Simulation summary

With DFT (PBEsol), we obtain for Sn substituting for Sb (next to 1 Al and 3 In) in InAlPSb (P3m1) (1 in 18) (remark: doubtful) an energy of substitution of 0.38 eV.